Calculated properties

At the GFN1-xTB (tight binding) level, spinel ZnGa2O4 (Fd-3m) (+1.6% uniaxial strain along [001], other dimensions held) shows a strain energy of 1.085 meV/atom and an applied uniaxial stress (σ > 0 for tension) of 1.821 GPa.

According to SevenNet-0 (machine-learned potential), LaYNi4Ga2 (P-6m2) (+3.6% biaxial strain in the (0001) plane) has a strain energy of 17.41 meV/atom and an average in-plane normal stress (+ tensile, − compressive) of 4.344 GPa.

At the PBEsol level, Al7PSb6 (I-4m2) (+1% uniaxial strain along [100]) shows a strain energy of 0.679 meV/atom and an applied uniaxial stress (σ > 0 for tension) of 0.793 GPa.

According to PET-OMAD-S (machine-learned potential), Rb2SiH6 (Fm-3m) (-3% biaxial strain in the (111) plane) has a strain energy of 3.041 meV/atom and an average in-plane normal stress (+ tensile, − compressive) of -1.193 GPa.

At the GFN1-xTB (tight binding) level, orthorhombic bismuth selenide (Pnma) (-1.5% biaxial strain in the (001) plane) (remark: doubtful: it relaxed to a cell whose proportions differ from the given one's by over 8%) shows a strain energy of 3.494 meV/atom and an average in-plane normal stress (+ tensile, − compressive) of -1.507 GPa.

According to PBEsol, Co2NiAg3 (P3m1) (+2% biaxial strain in the (0001) plane) (remark: doubtful) has a strain energy of 10.11 meV/atom.

At the r2SCAN level, TiNb11 (Cmmm) (-3% uniaxial strain along [100], other dimensions held) (remark: doubtful: the k-mesh, or the interpolation on it, may be too coarse) shows a strain energy of 11.41 meV/atom and an applied uniaxial stress (σ > 0 for tension) of -6.332 GPa.

According to SevenNet-0 (machine-learned potential), Ti2WMoCo8 (P3m1) (+5.4% shear strain between [0001] and [1-100]) has a strain energy of 2.288 meV/atom and a shear stress of 1.216 GPa.